r2SCAN+rVV10 predicts that rs-Al0.75Sc0.25N doped with 8.33 cation% Ti and 8.33 anion% C (unstressed, disorder represented by a single Al32Sc12Ti4C4N44 quasirandom cell) has an effective coordination number of N of 5.8, a mean bond length of N of 2.090 Å, an effective coordination number of C of 5.8 and a mean bond length of C of 2.086 Å.
r2SCAN+rVV10 predicts that (Mg, V)-codoped AlN in the rocksalt structure (8.33% and 4.17% of cation sites, respectively) (unstressed, disorder represented by a single Al42Mg4V2N48 quasirandom cell) has an effective coordination number of N of 5.9 and a mean bond length of N of 2.025 Å.
r2SCAN+rVV10 predicts that (Zn, Ge)-codoped GaN in the rocksalt structure (8.33% and 8.33% of cation sites, respectively) (unstressed, disorder represented by a single Ga40Zn4Ge4N48 quasirandom cell) has an effective coordination number of N of 5.9 and a mean bond length of N of 2.102 Å.
r2SCAN+rVV10 gives sphalerite-type GaN with Ca and Ge occupying 4.17% and 4.17% of the cation sublattice, respectively (unstressed, disorder represented by a single Ga44Ca2Ge2N48 quasirandom cell) an effective coordination number of N of 3.9 and a mean bond length of N of 1.947 Å.